DFT-PBE run on ordered Hf0.75Zr0.25O2 [Pmm2], Ta atom occupying a Hf lattice site (site 2 of 2), 1 out of 6 (remark: doubtful: it includes the strain energy of another functional's geometry) finished: ΔE_sub = 3.45 eV